{"compound": "Zn₅CdSTe₃Se₂", "space_group": "Pm", "method": "hybrid DFT (HSE06)", "average of the 4 shortest interatomic distances from the Cd site [Å]": 2.697}